Q: What does DFT-PBE give for Sc5InN6 (No. 10)?
A: The lowest optical-branch frequency at the BZ center (negative for an imaginary mode) is 119.9 cm⁻¹.